hexagonal Y<sub>3</sub>Co<sub>13</sub>B<sub>2</sub> (space group P6/mmm, no. 191) | r2SCAN meta-GGA | calculated bandgap energy: 0.00 eV
monoclinic CoGaSe<sub>3</sub> (space group C2/m, no. 12) | r2SCAN+rVV10 | calculated bandgap energy: 0.00 eV
Bi3SbTe6 (space group P21/m) | r2SCAN+rVV10 | calculated bandgap energy: 0.64 eV
rhombohedral MgSc<sub>2</sub>ZrO<sub>6</sub> (space group R3, no. 146) | HSE06 hybrid DFT | calculated bandgap energy: 6.15 eV